Computed values

Within GGA-PBEsol, tetragonal Y2GeMoS8 in I-4m2 (-3% (001) biaxial strain, out-of-plane dimension fixed) is found to have a mean distance to the nearest neighbour of 2.264 Å, a shortest distance from Mo to its first shell of neighbours of 2.156 Å and a longest distance from Mo to its first shell of neighbours of 2.156 Å.
orthorhombic AlNiPtAs in Pmn2_1 (+1.5% (001) biaxial strain, out-of-plane dimension fixed) was studied in GGA-PBE, where its mean distance to the nearest neighbour equals 2.475 Å, its shortest distance from As to its first shell of neighbours equals 2.440 Å and its longest distance from As to its first shell of neighbours equals 2.932 Å.
Tc2N3F3 in C2 was studied in GGA-PBEsol (remark: doubtful), where its mean distance to the nearest neighbour equals 1.821 Å.
Ga7AlN8 in P3m1 (+2% biaxial strain in the (0001) plane, other dimensions held) was studied in GGA-PBEsol, where its mean distance to the nearest neighbour equals 1.961 Å, its shortest distance from Al to its first shell of neighbours equals 1.909 Å and its longest distance from Al to its first shell of neighbours equals 1.950 Å.
Within GGA-PBE, orthorhombic NiIrW2 in Pmm2 (in the unit cell of W2IrPt) is found to have a mean distance to the nearest neighbour of 2.746 Å and a mean distance from the Ni site to its 12 nearest neighbours of 2.781 Å.
monoclinic TiHfGeSi3 in C2 (+2.4% (001) biaxial strain, out-of-plane dimension fixed) was studied in GGA-PBE, where its mean distance to the nearest neighbour equals 2.640 Å, its shortest distance from Ge to its first shell of neighbours equals 2.632 Å and its longest distance from Ge to its first shell of neighbours equals 3.368 Å.
monoclinic GaAlSc2O6 in Cm (in the unit cell of In2AlGaO6) was studied in GGA-PBEsol, where its mean distance to the nearest neighbour equals 1.952 Å and its mean distance from the Sc site to its first shell of neighbours equals 2.090 Å.
hexagonal SbNbAs2Br2 in P-6m2 (in the unit cell of SbNbAs2Cl2) was studied in PBE+D3(BJ), where its mean distance to the nearest neighbour equals 2.801 Å and its mean distance from the Br site to its 3 nearest neighbours equals 2.954 Å.
orthorhombic PbSnO3 in Amm2 (-3.6% (001) biaxial strain, out-of-plane dimension fixed) was studied in DFT-LDA, where its mean distance to the nearest neighbour equals 2.049 Å, its shortest distance from O to its first shell of neighbours equals 1.955 Å and its longest distance from O to its first shell of neighbours equals 2.038 Å.
monoclinic Zn2CdMgSi2O8 in C2 (-1.5% (010) biaxial strain, out-of-plane dimension fixed) was studied in r2SCAN meta-GGA, where its mean distance to the nearest neighbour equals 1.732 Å, its shortest distance from Cd to its first shell of neighbours equals 2.118 Å and its longest distance from Cd to its first shell of neighbours equals 2.131 Å.
orthorhombic VTiO4 in Cmmm (uniaxial strain ∥ [001]: -3%, transverse dimensions constant) was studied in GGA-PBE, where its mean distance to the nearest neighbour equals 1.911 Å, its shortest distance from O to its first shell of neighbours equals 1.901 Å and its longest distance from O to its first shell of neighbours equals 2.010 Å.
orthorhombic ZnPtIn in Imma (uniaxial strain ∥ [001]: +2.4%, transverse dimensions constant) was studied in GGA-PBEsol, where its mean distance to the nearest neighbour equals 2.748 Å, its shortest distance from Pt to its first shell of neighbours equals 2.624 Å and its longest distance from Pt to its first shell of neighbours equals 3.077 Å.